Computed values

Sr2NI (strontium nitride iodide) in No. 166, carbon dopant on a nitrogen site (C_N), substitution level 1/7 by PBEsol (remark: doubtful) => total spin magnetic moment of the cell 0.999 μB